First-principles data

| formula | space group | system | functional | remark | result |
|---|---|---|---|---|---|
| CsAuTe | Pmma | mobile holes (h⁺) | r2SCAN+SOC | - | Seebeck coefficient at 900 K (doping 1e+18 per cm³) 648 μV/K; Seebeck coefficient at 900 K (doping 1e+19 per cm³) 453 μV/K; Seebeck coefficient at 900 K (doping 1e+20 per cm³) 262 μV/K; Seebeck coefficient at 900 K (doping 1e+21 per cm³) 105 μV/K |
| SrIn(BF$_4$)F$_2$ | P1 | - | r2SCAN+rVV10 | without LO-TO splitting | highest zone-center phonon frequency 1114 cm-1 |
| CdSbP | C2 | conduction electrons | r2SCAN+SOC | The undoped crystal's own electrons and holes change the coefficient by 10 μV/K or more up to 10¹⁸ per cm³ at 600 K and up to 10¹⁹ at 900 K, and the second set's often at heavier doping and lower temperature too. Those values hang on the gap, and on giving electrons and holes the same relaxation time. r2SCAN usually makes a gap too narrow. HSE06 gives these bands a gap of 0.69 eV | highest power factor over relaxation time (with a coefficient of at least 100 microvolt per K, 300 K) 3.7 ×10¹⁰ W/(m K² s); highest power factor over relaxation time (with a coefficient of at least 100 microvolt per K, 600 K) 15 ×10¹⁰ W/(m K² s) |
| LaSe2 | P21/c | at 600 K | r2SCAN+rVV10 | - | frequency below which heat is carried (50%) 49 cm-1; frequency below which heat is carried (90%) 122 cm-1 |